When an O atom (bonded to C, and to 2 Hf of the surface; accepting an H bond from O) of intact adsorbed CO2 on (001)-oriented monoclinic HfO2 after surface hydroxylation (7.6 × 10¹⁴ OH/cm² in bridging sites) (at a coverage of 0.95/nm²) is calculated with PBEsol ΔSCF on r²SCAN+rVV10 geometries (remark: its lab check passed, but had no case like this; a bond of the surface opens), the O 1s core-level binding energy (CLBE, from the surface's pre-adsorption vacuum level, aligned to one measured peak) is 536.86 eV and the ΔEB(O 1s) relative to the substrate line is 1.46 eV.
When a surface O atom (bonded to H and Si, and to Y of the adsorbate; donating an H bond to O; 0.1 Å below the adsorbate-free surface's top heavy atom) beside the adsorbed product of the step O-Y(C5H5)2* + O3 → O-Y(C5H5)(C5H5O3)* (earlier: YCp3 binds at O-H and loses Cp as CpH) on α-cristobalite SiO2(101) with 4.9 single silanols per nm² (coverage 0.61 per nm²) is calculated with HSE06 ΔSCF on r²SCAN+rVV10 geometries (remark: its lab check passed, but had no case like this; the product may have lower forms), the O 1s core-level binding energy (CLBE, from the surface's pre-adsorption vacuum level, aligned to one measured peak) is 539.18 eV and the ΔEB(O 1s) relative to the substrate line is 1.23 eV.
We ran HSE06 ΔSCF on r²SCAN+rVV10 geometries on a surface O atom (bonded to H and Ga, and to Ti of the adsorbate; 1.2 Å below the adsorbate-free surface's top heavy atom) beside the adsorbed product of the step O-TiCl3* + H2O → O-TiCl2(OH)* + HCl (earlier: TiCl4 binds at O-H and loses Cl as HCl) on amorphous InGaZnO4 surface with OH at an areal density of 6.9 nm⁻² (at a coverage of 0.86/nm²) (remark: its lab check passed, but had no case like this; one small patch, and a learned potential made the glass; the surface is metastable, as it has a lower form; the product may have lower forms) and found that its O 1s core-level binding energy (CLBE, from the surface's pre-adsorption vacuum level, aligned to one measured peak) is 536.67 eV and its ΔEB(O 1s) relative to the substrate line is 2.14 eV.
When an O atom (bonded to H and C; donating an H bond to O) of intact adsorbed acetic acid on bare anatase-phase TiO2 (101) substrate (at a coverage of 0.86/nm²) is calculated with r²SCAN ΔSCF on r²SCAN+rVV10 geometries, the O 1s core-level binding energy (CLBE, from the surface's pre-adsorption vacuum level, aligned to one measured peak) is 538.99 eV, the ΔEB(O 1s) relative to the substrate line is 3.40 eV, the O 1s BE shift from the substrate line (initial-state part only) is 1.36 eV and the O 1s core-level shift from the substrate line (final-state part only) is 2.04 eV.
When an O atom (in a molecule with no bond to the surface; bonded to C; accepting an H bond from N, accepting an H bond from O) of intact adsorbed 2,2,6,6-tetramethyl-3,5-heptanedione (enol) on β-Si3N4 (0001) with surface densities of 6.0 nm⁻² for NH2 and 6.0 nm⁻² for NH (at a coverage of 0.67/nm²) is calculated with HSE06 ΔSCF on r²SCAN+rVV10 geometries (remark: its lab check passed, but had no case like this; less sure, as electrons probably drifted into a level that the hole pulls down), the O 1s core-level binding energy (CLBE, from the surface's pre-adsorption vacuum level, aligned to one measured peak) is 536.28 eV.